Computed values

With scalar-relativistic ωB97M-V, we obtain for the vanadium–zinc neutral-atom pair in isolation (lowest state found, impact parameter b = 0, vs. E$_{cm}$) (remark: not checked against measurements) a distance of closest approach (at 1 eV) of 2.069 Å, a distance of closest approach (at 3 eV) of 1.843 Å, a distance of closest approach (at 10 eV) of 1.531 Å, a distance of closest approach (at 30 eV) of 1.249 Å, a distance of closest approach (at 100 eV) of 0.969 Å and a distance of closest approach (at 300 eV) of 0.732 Å. Calculations on the arsenic–molybdenum neutral-atom pair in isolation (lowest state found, impact parameter b = 0, vs. E$_{cm}$) with scalar-relativistic r²SCAN (remark: not checked against measurements) yield a distance of closest approach (at 1 eV) of 1.808 Å, a distance of closest approach (at 3 eV) of 1.733 Å, a distance of closest approach (at 10 eV) of 1.583 Å, a distance of closest approach (at 30 eV) of 1.381 Å, a distance of closest approach (at 100 eV) of 1.110 Å and a distance of closest approach (at 300 eV) of 0.858 Å. Calculations on an isolated pair of neutral F and La atoms (lowest electronic state found, head-on collision, by centre-of-mass energy) with scalar-relativistic PBE0 (remark: not checked against measurements) yield a distance of closest approach (at 1 eV) of 1.455 Å, a distance of closest approach (at 3 eV) of 1.411 Å, a distance of closest approach (at 10 eV) of 1.301 Å, a distance of closest approach (at 30 eV) of 1.138 Å, a distance of closest approach (at 100 eV) of 0.927 Å and a distance of closest approach (at 300 eV) of 0.721 Å. Calculations on the carbon–nitrogen neutral-atom pair in isolation (lowest state found, impact parameter b = 0, vs. E$_{cm}$) with scalar-relativistic LDA (remark: not checked against measurements) yield a distance of closest approach (at 1000 eV) of 0.204 Å and a distance of closest approach (at 3000 eV) of 0.1086 Å. With scalar-relativistic Hartree-Fock, we obtain for the lithium–sulfur neutral-atom pair in isolation (lowest state found, impact parameter b = 0, vs. E$_{cm}$) (remark: not checked against measurements) a distance of closest approach (at 1 eV) of 1.525 Å, a distance of closest approach (at 3 eV) of 1.401 Å, a distance of closest approach (at 10 eV) of 1.165 Å, a distance of closest approach (at 30 eV) of 0.864 Å, a distance of closest approach (at 100 eV) of 0.589 Å and a distance of closest approach (at 300 eV) of 0.3999 Å. Calculations on the nitrogen–indium neutral-atom pair in isolation (lowest state found, impact parameter b = 0, vs. E$_{cm}$) with scalar-relativistic r²SCAN (remark: not checked against measurements) yield a distance of closest approach (at 1000 eV) of 0.4442 Å and a distance of closest approach (at 3000 eV) of 0.2852 Å. Calculations on the technetium–silver neutral-atom pair in isolation (lowest state found, impact parameter b = 0, vs. E$_{cm}$) with scalar-relativistic r²SCAN (remark: not checked against measurements; r2SCAN's free Tc atom has a configuration that isn't the lowest in CCSD(T)) yield a distance of closest approach (at 1 eV) of 2.025 Å, a distance of closest approach (at 3 eV) of 1.903 Å, a distance of closest approach (at 10 eV) of 1.687 Å, a distance of closest approach (at 30 eV) of 1.440 Å and a distance of closest approach (at 100 eV) of 1.158 Å. Calculations on the chromium–iron neutral-atom pair in isolation (lowest state found, impact parameter b = 0, vs. E$_{cm}$) with scalar-relativistic Hartree-Fock (remark: not checked against measurements) yield a distance of closest approach (at 3000 eV) of 0.3501 Å. With scalar-relativistic MP2, we obtain for the hafnium–bismuth neutral-atom pair in isolation (lowest state found, impact parameter b = 0, vs. E$_{cm}$) (remark: not checked against measurements; lacks spin-orbit coupling, which matters here) a distance of closest approach (at 1 eV) of 2.081 Å, a distance of closest approach (at 3 eV) of 2.000 Å, a distance of closest approach (at 10 eV) of 1.826 Å, a distance of closest approach (at 30 eV) of 1.589 Å and a distance of closest approach (at 100 eV) of 1.294 Å. Calculations on the nickel–germanium neutral-atom pair in isolation (lowest state found, impact parameter b = 0, vs. E$_{cm}$) with scalar-relativistic MP2 (remark: not checked against measurements; far from CCSD(T), as second order isn't enough) yield a distance of closest approach (at 1 eV) of 1.525 Å, a distance of closest approach (at 3 eV) of 1.482 Å, a distance of closest approach (at 10 eV) of 1.373 Å and a distance of closest approach (at 30 eV) of 1.209 Å. Calculations on the phosphorus–arsenic neutral-atom pair in isolation (lowest state found, impact parameter b = 0, vs. E$_{cm}$) with scalar-relativistic CCSD(T) (remark: not checked against measurements) yield a distance of closest approach (at 1000 eV) of 0.4991 Å and a distance of closest approach (at 3000 eV) of 0.3287 Å. Calculations on the germanium–hafnium neutral-atom pair in isolation (lowest state found, impact parameter b = 0, vs. E$_{cm}$) with scalar-relativistic MP2 (remark: not checked against measurements; lacks spin-orbit coupling, which matters here; less sure, as one determinant describes the pair poorly) yield a distance of closest approach (at 1 eV) of 1.867 Å, a distance of closest approach (at 3 eV) of 1.772 Å and a distance of closest approach (at 10 eV) of 1.605 Å. With scalar-relativistic r²SCAN, we obtain for the neon–silver neutral-atom pair in isolation (lowest state found, impact parameter b = 0, vs. E$_{cm}$) (remark: not checked against measurements) a distance of closest approach (at 1000 eV) of 0.4886 Å and a distance of closest approach (at 3000 eV) of 0.3204 Å. With scalar-relativistic LDA, we obtain for the titanium–iron neutral-atom pair in isolation (lowest state found, impact parameter b = 0, vs. E$_{cm}$) (remark: not checked against measurements) a distance of closest approach (at 1 eV) of 1.278 Å, a distance of closest approach (at 3 eV) of 1.249 Å, a distance of closest approach (at 10 eV) of 1.175 Å, a distance of closest approach (at 30 eV) of 1.053 Å, a distance of closest approach (at 100 eV) of 0.865 Å and a distance of closest approach (at 300 eV) of 0.684 Å. With scalar-relativistic ωB97M-V, we obtain for the hydrogen–sulfur neutral-atom pair in isolation (lowest state found, impact parameter b = 0, vs. E$_{cm}$) (remark: not checked against measurements) a distance of closest approach (at 1000 eV) of 0.1177 Å and a distance of closest approach (at 3000 eV) of 0.0543 Å. With scalar-relativistic LDA, we obtain for the vanadium–iridium neutral-atom pair in isolation (lowest state found, impact parameter b = 0, vs. E$_{cm}$) (remark: not checked against measurements; lacks spin-orbit coupling, which matters here) a distance of closest approach (at 1 eV) of 1.504 Å, a distance of closest approach (at 3 eV) of 1.470 Å, a distance of closest approach (at 10 eV) of 1.385 Å, a distance of closest approach (at 30 eV) of 1.249 Å and a distance of closest approach (at 100 eV) of 1.047 Å. With scalar-relativistic CCSD(T), we obtain for an isolated pair of neutral Zn and Sn atoms (lowest electronic state found, head-on collision, by centre-of-mass energy) (remark: not checked against measurements) a distance of closest approach (at 1 eV) of 2.055 Å, a distance of closest approach (at 3 eV) of 1.883 Å, a distance of closest approach (at 10 eV) of 1.632 Å, a distance of closest approach (at 30 eV) of 1.380 Å, a distance of closest approach (at 100 eV) of 1.112 Å and a distance of closest approach (at 300 eV) of 0.879 Å. Calculations on the titanium–selenium neutral-atom pair in isolation (lowest state found, impact parameter b = 0, vs. E$_{cm}$) with scalar-relativistic MP2 (remark: not checked against measurements) yield a distance of closest approach (at 3000 eV) of 0.3773 Å. With scalar-relativistic Hartree-Fock, we obtain for an isolated pair of neutral Mn and Ga atoms (lowest electronic state found, head-on collision, by centre-of-mass energy) (remark: not checked against measurements) a distance of closest approach (at 3000 eV) of 0.378 Å. With scalar-relativistic LDA, we obtain for the selenium–gold neutral-atom pair in isolation (lowest state found, impact parameter b = 0, vs. E$_{cm}$) (remark: not checked against measurements) a distance of closest approach (at 1 eV) of 1.779 Å, a distance of closest approach (at 3 eV) of 1.717 Å, a distance of closest approach (at 10 eV) of 1.584 Å, a distance of closest approach (at 30 eV) of 1.399 Å, a distance of closest approach (at 100 eV) of 1.158 Å and a distance of closest approach (at 300 eV) of 0.931 Å. With scalar-relativistic r²SCAN, we obtain for the strontium–gold neutral-atom pair in isolation (lowest state found, impact parameter b = 0, vs. E$_{cm}$) (remark: not checked against measurements) a distance of closest approach (at 1000 eV) of 0.718 Å and a distance of closest approach (at 3000 eV) of 0.524 Å. Calculations on the boron–gallium neutral-atom pair in isolation (lowest state found, impact parameter b = 0, vs. E$_{cm}$) with scalar-relativistic Hartree-Fock (remark: not checked against measurements) yield a distance of closest approach (at 1 eV) of 1.594 Å, a distance of closest approach (at 3 eV) of 1.475 Å, a distance of closest approach (at 10 eV) of 1.267 Å, a distance of closest approach (at 30 eV) of 1.001 Å, a distance of closest approach (at 100 eV) of 0.721 Å and a distance of closest approach (at 300 eV) of 0.524 Å. Calculations on an isolated pair of neutral Ca and I atoms (lowest electronic state found, head-on collision, by centre-of-mass energy) with scalar-relativistic ωB97M-V (remark: not checked against measurements) yield a distance of closest approach (at 1 eV) of 2.114 Å, a distance of closest approach (at 3 eV) of 2.014 Å, a distance of closest approach (at 10 eV) of 1.800 Å, a distance of closest approach (at 30 eV) of 1.514 Å, a distance of closest approach (at 100 eV) of 1.172 Å and a distance of closest approach (at 300 eV) of 0.873 Å. With scalar-relativistic r²SCAN, we obtain for the beryllium–iodine neutral-atom pair in isolation (lowest state found, impact parameter b = 0, vs. E$_{cm}$) (remark: not checked against measurements) a distance of closest approach (at 1 eV) of 1.625 Å, a distance of closest approach (at 3 eV) of 1.544 Å, a distance of closest approach (at 10 eV) of 1.372 Å, a distance of closest approach (at 30 eV) of 1.134 Å, a distance of closest approach (at 100 eV) of 0.830 Å and a distance of closest approach (at 300 eV) of 0.595 Å. Calculations on the germanium–technetium neutral-atom pair in isolation (lowest state found, impact parameter b = 0, vs. E$_{cm}$) with scalar-relativistic LDA (remark: not checked against measurements) yield a distance of closest approach (at 1 eV) of 1.693 Å, a distance of closest approach (at 3 eV) of 1.642 Å, a distance of closest approach (at 10 eV) of 1.520 Å, a distance of closest approach (at 30 eV) of 1.335 Å, a distance of closest approach (at 100 eV) of 1.083 Å and a distance of closest approach (at 300 eV) of 0.845 Å. With scalar-relativistic PBE0, we obtain for the lithium–chromium neutral-atom pair in isolation (lowest state found, impact parameter b = 0, vs. E$_{cm}$) (remark: not checked against measurements) a distance of closest approach (at 1 eV) of 1.757 Å, a distance of closest approach (at 3 eV) of 1.500 Å, a distance of closest approach (at 10 eV) of 1.155 Å, a distance of closest approach (at 30 eV) of 0.875 Å, a distance of closest approach (at 100 eV) of 0.620 Å and a distance of closest approach (at 300 eV) of 0.4179 Å. Calculations on an isolated pair of neutral Sc and Br atoms (lowest electronic state found, head-on collision, by centre-of-mass energy) with scalar-relativistic Hartree-Fock (remark: not checked against measurements) yield a distance of closest approach (at 1 eV) of 1.907 Å, a distance of closest approach (at 3 eV) of 1.816 Å, a distance of closest approach (at 10 eV) of 1.628 Å, a distance of closest approach (at 30 eV) of 1.379 Å, a distance of closest approach (at 100 eV) of 1.063 Å and a distance of closest approach (at 300 eV) of 0.799 Å. With scalar-relativistic Hartree-Fock, we obtain for the calcium–iridium neutral-atom pair in isolation (lowest state found, impact parameter b = 0, vs. E$_{cm}$) (remark: not checked against measurements; lacks spin-orbit coupling, which matters here) a distance of closest approach (at 3 eV) of 1.943 Å, a distance of closest approach (at 10 eV) of 1.584 Å, a distance of closest approach (at 30 eV) of 1.341 Å and a distance of closest approach (at 100 eV) of 1.079 Å. With scalar-relativistic MP2, we obtain for an isolated pair of neutral Co and In atoms (lowest electronic state found, head-on collision, by centre-of-mass energy) (remark: not checked against measurements; far from CCSD(T), as second order isn't enough) a distance of closest approach (at 10 eV) of 1.583 Å. With scalar-relativistic Hartree-Fock, we obtain for an isolated pair of neutral Ne and V atoms (lowest electronic state found, head-on collision, by centre-of-mass energy) (remark: not checked against measurements) a distance of closest approach (at 1 eV) of 2.005 Å, a distance of closest approach (at 3 eV) of 1.653 Å, a distance of closest approach (at 10 eV) of 1.373 Å, a distance of closest approach (at 30 eV) of 1.122 Å, a distance of closest approach (at 100 eV) of 0.817 Å and a distance of closest approach (at 300 eV) of 0.589 Å. Calculations on the silicon–cesium neutral-atom pair in isolation (lowest state found, impact parameter b = 0, vs. E$_{cm}$) with scalar-relativistic r²SCAN (remark: not checked against measurements) yield a distance of closest approach (at 1000 eV) of 0.566 Å and a distance of closest approach (at 3000 eV) of 0.3789 Å. Calculations on an isolated pair of neutral Na and Cl atoms (lowest electronic state found, head-on collision, by centre-of-mass energy) with scalar-relativistic Hartree-Fock (remark: not checked against measurements) yield a distance of closest approach (at 1000 eV) of 0.3835 Å and a distance of closest approach (at 3000 eV) of 0.2339 Å.